First-principles data

| crystal | symmetry | system | theory | remark | result |
|---|---|---|---|---|---|
| α-GaN | - | point defect W_i, total magnetic moment 0 μB for q = +4 and 1 μB for q = +3, metastable configuration at q = +3 | HISS | such values missed their lab check | vertical emission energy for radiative electron capture at charge state +4 1.29 eV; vertical excitation energy from the defect level to the CBM, initial charge state +3 3.33 eV; vertical transition energy for radiative hole capture, initial charge state +3 0.73 eV; vertical excitation energy from the VBM to the defect level, initial charge state +4 2.77 eV |
| alpha-quartz SiO2 | P3_221 | point defect B_Si, M_tot = 1 μ_B at q = 0, M_tot = 0 μ_B at q = -1 | r²SCAN | such energies were too low in their lab check | vertical emission energy for radiative electron capture at charge state 0 3.10 eV; vertical excitation energy from the defect level to the CBM, initial charge state -1 6.09 eV; vertical transition energy for radiative hole capture, initial charge state -1 0.51 eV; vertical excitation energy from the VBM to the defect level, initial charge state 0 3.51 eV |
| InGaZnO4 | P2/m | point defect Ir_Ga, cation-ordered structure, total magnetic moment 1 μB for q = +3 and 0 μB for q = +2 | DD-r2SCAN | such values missed their lab check | vertical emission energy for radiative electron capture at charge state +3 2.65 eV; vertical excitation energy from the VBM to the defect level, initial charge state +3 1.43 eV |
| diamond-cubic Ge | Fd-3m | Vac_Ge-N_Ge, M_tot = 0 μ_B at q = -1, M_tot = 1 μ_B at q = -2 | DD-r2SCAN | the spin is unsure; depends on the cell's size; such values missed their lab check | vertical emission energy for radiative electron capture at charge state -1 0.27 eV; vertical excitation energy from the defect level to the CBM, initial charge state -2 0.38 eV; vertical transition energy for radiative hole capture, initial charge state -2 0.33 eV; vertical excitation energy from the VBM to the defect level, initial charge state -1 0.44 eV |
| 4H-SiC | P6_3mc | H_i-C_Si, Si_h site, net magnetic moment 0 μB at q = +1 and 1 μB at q = 0, not the lowest-energy form but a metastable one at q = +1 | HSE06 | such energies were too low in their lab check | vertical emission energy for radiative electron capture at charge state +1 1.37 eV; vertical excitation energy from the defect level to the CBM, initial charge state 0 2.04 eV; vertical transition energy for radiative hole capture, initial charge state 0 1.10 eV; vertical excitation energy from the VBM to the defect level, initial charge state +1 1.77 eV |
| monoclinic HfO2 | P21/c | interstitial F next to interstitial H, net spin 0 μB at charge 0 and 1 μB at charge -1 | DD-r2SCAN | one charge is never the lowest (negative U); the host also self-traps holes; such values missed their lab check | vertical transition energy for radiative hole capture, initial charge state -1 5.02 eV |
| beta-Si3N4 | P6_3/m | point defect Mn_Si, M_tot = 3 μ_B at q = 0, M_tot = 4 μ_B at q = -1 | DD-r2SCAN | such values missed their lab check | vertical emission energy for radiative electron capture at charge state 0 4.28 eV; vertical excitation energy from the defect level to the CBM, initial charge state -1 5.98 eV; vertical transition energy for radiative hole capture, initial charge state -1 0.97 eV; vertical excitation energy from the VBM to the defect level, initial charge state 0 2.67 eV |
| m-ZrO2 | - | point defect Hg_Zr, total magnetic moment 0 μB for q = 0 and 1 μB for q = -1, metastable configuration at q = 0 | HISS | a lower electronic state was found; one charge is never the lowest (negative U); such values missed their lab check | vertical emission energy for radiative electron capture at charge state 0 3.42 eV |